amorphous 5:1:6 indium-gallium-zinc oxide, O atom (bonded to 2 In and 2 Zn at 1.92 to 2.40 Å), defect-free, quenched sample 7 by LAK on r2SCAN geometries (remark: such values missed their lab check; a learned potential made the glass) => oxygen-17 quadrupolar coupling C_Q 4.42 MHz
amorphous In-Ga-O with In:Ga = 1:5, O atom (bonded to 1 In and 2 Ga; 3.12 Å from the defect) at interstitial H (charge +1; as a hydroxyl; nearest metals Ga at 2.3 Å, Ga at 2.5 Å, In at 2.5 Å, Ga at 2.6 Å and Ga at 3.0 Å) by LAK on r2SCAN geometries (remark: such values missed their lab check; a learned potential made the glass) => oxygen-17 quadrupolar coupling C_Q -4.79 MHz